α-cristobalite SiO2(101) with 4.9 single silanols per nm², C atom (in CHCuO2; bonded to H, 2 O and Cu) of the adsorbed product of the step O-Cu(hfac)* + HCOOH → O-Cu(O2CH)* + Hhfac (earlier: Cu(hfac)2 binds at O-H and loses hfac as Hhfac), coverage 0.61 per nm² by r2SCAN on r2SCAN+rVV10 geometries (remark: the product may have lower forms; less sure, as electrons probably drifted into a level that the hole pulls down) → final-state Bader charge of C, including the core-hole charge 0.48 e, Bader electron gain ΔN of the adsorbate in response to core ionization (overestimates the transferred charge) 0.27
bare β-Si3N4(0001), C atom (in C12H9Co2O6; bonded to O and Co; C-O 1.14 Å, C-Co 1.77 Å; one of 3 alike) of reacted dicobalt hexacarbonyl tert-butylacetylene (split into C12H9Co2O6 (on N and Si) and H (on N)), coverage 0.67 per nm² by r2SCAN on r2SCAN+rVV10 geometries (remark: the surface is metastable, as it has a lower form; other products may be lower; less sure, as electrons probably drifted into a level that the hole pulls down) → final-state Bader charge of C, including the core-hole charge 0.42 e, Bader electron gain ΔN of the adsorbate in response to core ionization (overestimates the transferred charge) 0.27